Simulation summary

epsilon-HfH2 (space group I4/mmm), (100) surface, 3.5 Å film by LDA (VWN) (remark: doubtful: it includes the strain energy of another functional's geometry) → surface energy per unit area 2.0 J m-2